Calculated properties

Ba₂SrMg (space group #65) / SG4 / cell volume per atom 48.6 Å³/atom
Sc₂Co₂MnRuGe₄ (space group #21) / rMS-RPBEl (remark: not the ground state) / electronic DOS in a window of about ±0.2 eV centered on the Fermi energy 0.511 states/eV per atom / near-EF spin polarization -6.01 % / maximum local spin moment 2.957 μ_B
Ba₄SeTe₃ (space group #47) / r2SCAN / static dielectric constant ε0 12.6
SnSi3Ge4 (space group P3m1), at 1 GPa / CHGNet 0.3.0 (machine-learned potential) (remark: without LO-TO splitting) / ω_max(Γ) 317 cm-1
RbBrF6 (space group R-3m) / RPA@r2SCAN / enthalpy of formation -1.40 eV/atom
Ti₃Mo₂Cu (space group #123) / r2SCAN / cell parameter a 3.179 Å / lattice parameter c 9.097 Å / density 7.206 g/cm³ / average nearest-neighbour interatomic distance 2.685 Å
RuPdP (space group #216) / HSE12 / calculated electronic band gap 0.00 eV
AuCu (space group #187) / PBEsol / ΘD (elastic) 222.0 K
VRuRhZn (space group #216) / PBEsol / bulk modulus K 248 GPa
Mg2Cu6C (space group Fm-3m) / r2SCAN / resistivity ρ at 300 K 25.6 uOhm cm
Cs₂BiOF₅ (space group #107) / HSE06 (remark: without LO-TO splitting) / ω_max(Γ) 700 cm-1
MnFePt₂ (space group #119) / HSE06 / magnetic moment 0.20 μB/atom